| Crystal | Space group | System | Theory | Result |
|---|---|---|---|---|
| Ta₂TiSi₆ | C222 | (001) surface plane, 19.7 Å film | PBEsol | surface energy γ 2.64 J/m^2 |
| copper indium telluride (CuInTe₂) | I4̄2d | (110) surface plane, 4.4 Å film | PET-OMat-S (machine-learned potential) | surface energy γ 0.26 J/m^2 |
| silver tetrachloroaluminate (AgAlCl₄) | C2/m | - | PBE+D3(BJ) | harmonic mean of the directional hole effective masses 2.998 m₀ |
| AlInYN₃ | Cm | - | SevenNet-0 (machine-learned potential) | Voigt–Reuss–Hill shear modulus 48.70 GPa; polycrystalline Young's modulus (Hill) 130.0 GPa; maximum zone-centre phonon frequency ω_max of the modelled cell 637.2 1/cm; ν_H 0.334; isotropic aggregate V_P 6.185 km/s; shear sound speed (polycrystalline) 3.086 km/s |